gas-phase reaction SiH2(NHtBu)2 → SiH2(NH2)(NHtBu) + Me2C=CH2 by PBE0-D3(BJ) (remark: not checked against measurements) => molar enthalpy of reaction, Δ_rH_m, at 298 K 69.6 kJ/mol, reaction entropy ΔS_r (298 K, 1 bar) 194 J/(mol K)
reaction of adsorbed TaNBr2 with adsorbed H to form adsorbed TaNBr and HBr on the N-terminated (10-11) surface of ε-TaN by rev-vdW-DF2 (remark: this method puts whole depositions too far uphill) => energy of reaction with all species adsorbed separately 2.57 eV